Calculated properties

Within r²SCAN+rVV10 with HSE06 band edges, Ba vacancy in BaYCuSe3 in Cmcm (remark: further charges may be stable) is found to have an unpaired-spin count for q = -1 of 1 and an unpaired-spin count for q = -2 of 0.00. Within r²SCAN with HSE06 band edges, yttrium-site magnesium in weberite-type Y3TaO7 in #20 (on the 8c site with fractional coordinates (0.23, 0.27, 0.26)) (remark: further charges may be stable) is found to have an unpaired-spin count for q = +3 of 0.00, an unpaired-spin count for q = +2 of 1, an unpaired-spin count for q = +1 of 0.00 and an unpaired-spin count for q = -1 of 0.00. The iodine vacancy in RbI3 in #62 (on the 4c site with fractional coordinates (0.34, 0.25, 0.35)) was studied in r²SCAN+rVV10 with HSE06 band edges (remark: From another starting structure this defect rearranged the whole cell, so a lower form exists, its energies are upper limits, and its levels may be wrong), where its unpaired-spin count for q = +1 equals 0.00, its unpaired-spin count for q = 0 equals 1 and its unpaired-spin count for q = -1 equals 0.00. Within r²SCAN with HSE06 band edges, interstitial Ca in dolomite CaMg(CO3)2 in R-3 (remark: further charges may be stable) is found to have an unpaired-spin count for q = +2 of 0.00, an unpaired-spin count for q = +1 of 1 and an unpaired-spin count for q = 0 of 0.00. The barium vacancy in Ba2ZnO3 in #15 (site (0.23, 0.21, 0.35), multiplicity 8, Wyckoff letter f) was studied in r²SCAN with HSE06 band edges (remark: further charges may be stable), where its unpaired-spin count for q = -1 equals 1 and its unpaired-spin count for q = -2 equals 0.00. Within r²SCAN with HSE06 band edges, phosphorus-site silicon in zinc-blende AlP in #216 is found to have an unpaired-spin count for q = +1 of 0.00, an unpaired-spin count for q = 0 of 1 and an unpaired-spin count for q = -1 of 0.00. S on O's site in Pb(OH)I in Pnma was studied in r²SCAN with HSE06 band edges, where its unpaired-spin count for q = +2 equals 0.00, its unpaired-spin count for q = +1 equals 1, its unpaired-spin count for q = 0 equals 0.00 and its unpaired-spin count for q = -2 equals 0.00. Rb vacancy in Rb2SbB3O8 in P21/c (site 4e at 0.25 0.1 0.02) was studied in r²SCAN with HSE06 band edges (remark: further charges may be stable), where its unpaired-spin count for q = 0 equals 1 and its unpaired-spin count for q = -1 equals 0.00. Within r²SCAN with HSE06 band edges, Mn on Zn's site in ZnGeAsP in Cc (remark: further charges may be stable) is found to have an unpaired-spin count for q = 0 of 5. Zr on Rh's site in NaRhZrO4 in Imma was studied in r²SCAN with HSE06 band edges, where its unpaired-spin count for q = +1 equals 0.00, its unpaired-spin count for q = 0 equals 1 and its unpaired-spin count for q = -1 equals 0.00. Within r²SCAN with HSE06 band edges, strontium-site lanthanum in Sr3(BO3)P in #194 (2b site (0, 0, 0.25)) (remark: further charges may be stable) is found to have an unpaired-spin count for q = +1 of 0.00 and an unpaired-spin count for q = 0 of 1. Within r²SCAN with HSE06 band edges, lithium at an interstitial site in B-Nb2O5 in #15 (remark: further charges may be stable) is found to have an unpaired-spin count for q = +1 of 0.00 and an unpaired-spin count for q = 0 of 1. Nitrogen-site oxygen in Sr5Ti2N6 in #15 (site (0.06, 0.48, 0.38), multiplicity 8, Wyckoff letter f) was studied in r²SCAN with HSE06 band edges (remark: further charges may be stable), where its unpaired-spin count for q = +1 equals 0.00 and its unpaired-spin count for q = 0 equals 1. Zinc on the selenium site in ZnBe2Se3 in #9 (crystallographic site 4a located at 0.1, 0.42, 0.37) was studied in r²SCAN with HSE06 band edges (remark: further charges may be stable), where its unpaired-spin count for q = +2 equals 0.00, its unpaired-spin count for q = +1 equals 1, its unpaired-spin count for q = 0 equals 0.00, its unpaired-spin count for q = -1 equals 1 and its unpaired-spin count for q = -2 equals 0.00. Within r²SCAN+rVV10 with HSE06 band edges, a thallium self-interstitial in Rb3Tl2I5 in #12 is found to have an unpaired-spin count for q = +1 of 0.00, an unpaired-spin count for q = 0 of 1 and an unpaired-spin count for q = -1 of 0.00. Within r²SCAN with HSE06 band edges, an oxygen self-interstitial in Al4TiO8 in #12 is found to have an unpaired-spin count for q = +2 of 0.00, an unpaired-spin count for q = +1 of 1, an unpaired-spin count for q = 0 of 0.00 and an unpaired-spin count for q = -2 of 0.00. Within r²SCAN with HSE06 band edges, Ag vacancy in AgSnO(AsO4) in C2/c (remark: further charges may be stable) is found to have an unpaired-spin count for q = 0 of 1 and an unpaired-spin count for q = -1 of 0.00. Within r²SCAN with HSE06 band edges, strontium-site lanthanum in SrAl2S4 in #70 (crystallographic site 8a located at 0.12, 0.12, 0.12) (remark: further charges may be stable) is found to have an unpaired-spin count for q = +1 of 0.00 and an unpaired-spin count for q = 0 of 1. The yttrium vacancy in M'-type YTaO4 was studied in r²SCAN with HSE06 band edges, where its unpaired-spin count for q = -1 equals 0.00, its unpaired-spin count for q = -2 equals 1 and its unpaired-spin count for q = -3 equals 0.00. A zirconium self-interstitial in Lu2ZrO5 in #63 was studied in r²SCAN with HSE06 band edges (remark: further charges may be stable), where its unpaired-spin count for q = +4 equals 0.00, its unpaired-spin count for q = +3 equals 1, its unpaired-spin count for q = +1 equals 1, its unpaired-spin count for q = 0 equals 0.00, its unpaired-spin count for q = -1 equals 1 and its unpaired-spin count for q = -2 equals 0.00. Mo on As's site in AgAsTeO6 in P-31c was studied in r²SCAN with HSE06 band edges, where its unpaired-spin count for q = +1 equals 0.00 and its unpaired-spin count for q = 0 equals 1. An aluminum self-interstitial in Al4B6O15 in #146 was studied in r²SCAN with HSE06 band edges (remark: further charges may be stable), where its unpaired-spin count for q = +3 equals 0.00, its unpaired-spin count for q = +1 equals 0.00, its unpaired-spin count for q = -1 equals 0.00, its unpaired-spin count for q = -2 equals 1 and its unpaired-spin count for q = -3 equals 0.00. The oxygen vacancy in Ca2SnO4 in #74 (8h position, fractional coordinates 0, 0.04, 0.25) was studied in r²SCAN with HSE06 band edges (remark: further charges may be stable), where its unpaired-spin count for q = +2 equals 0.00, its unpaired-spin count for q = +1 equals 1 and its unpaired-spin count for q = 0 equals 0.00. Within r²SCAN+rVV10 with HSE06 band edges, Au vacancy in K5AuP2 in P63/mmc is found to have an unpaired-spin count for q = 0 of 1 and an unpaired-spin count for q = -1 of 0.00. Barium-site potassium in Ba3Bi2(PO4)4 in #15 (site (0.22, 0.06, 0.77), multiplicity 8, Wyckoff letter f) was studied in r²SCAN with HSE06 band edges (remark: further charges may be stable), where its unpaired-spin count for q = 0 equals 1 and its unpaired-spin count for q = -1 equals 0.00. Within r²SCAN with HSE06 band edges, arsenic-site oxygen in MgAs2 in #98 is found to have an unpaired-spin count for q = +1 of 0.00, an unpaired-spin count for q = 0 of 1 and an unpaired-spin count for q = -1 of 0.00. Interstitial V in IrV3O9 in C2/c was studied in r²SCAN with HSE06 band edges, where its unpaired-spin count for q = 0 equals 3. Oxygen-site nitrogen in Ge3O4 in #135 (8h position, fractional coordinates 0.1, 0.62, 0) was studied in r²SCAN with HSE06 band edges (remark: further charges may be stable), where its unpaired-spin count for q = 0 equals 1 and its unpaired-spin count for q = -1 equals 0.00. Within r²SCAN with HSE06 band edges, zinc-site lithium in ordered Mg0.5Zn0.5O in #26 (remark: further charges may be stable) is found to have an unpaired-spin count for q = 0 of 1 and an unpaired-spin count for q = -1 of 0.00. Thorium-site yttrium in SrThBr6 in #51 was studied in r²SCAN+rVV10 with HSE06 band edges (remark: further charges may be stable), where its unpaired-spin count for q = 0 equals 1 and its unpaired-spin count for q = -1 equals 0.00. O on P's site in CaIn2P2 in P63/mmc was studied in r²SCAN with HSE06 band edges, where its unpaired-spin count for q = +1 equals 0.00, its unpaired-spin count for q = -1 equals 0.00, its unpaired-spin count for q = -2 equals 1 and its unpaired-spin count for q = -3 equals 0.00. Within r²SCAN with HSE06 band edges, O vacancy in Zn2SnO4 in P4122 (site 8d at 0.01 0.26 0.76) (remark: further charges may be stable) is found to have an unpaired-spin count for q = +2 of 0.00, an unpaired-spin count for q = +1 of 1 and an unpaired-spin count for q = 0 of 0.00.